According to HISS, interstitial-type H defect near the boundary of non-crystalline La₂O₃ on non-crystalline HfO₂ (on the a-HfO₂ side, 2.6 Å from interface 1, bonds: 1 O at charge +1, 1 Hf and 2 La at charge -1) (remark: one site in one model; shallow levels aren't counted; its depth differs with its charge) has a q(E_F = E_VBM), a-La₂O₃ of 1 e and an equilibrium charge state at E_F = E_C in a-La₂O₃ of -1 e. According to HSE, missing O atom with S added, near the boundary of amorphous La₂O₃ on amorphous SiO₂ (1.8 Å into the a-La₂O₃ from interface 1) (remark: one site in one model; shallow levels aren't counted; the passivant doesn't stay bonded at the defect; the defect moves or rebonds away from this site; includes a wider rearrangement of the stack; a more oxidized form may be more stable; its depth differs with its charge) has a q(E_F = E_VBM), a-La₂O₃ of 6 e and an equilibrium charge state at E_F = E_C in a-La₂O₃ of 0.00 e.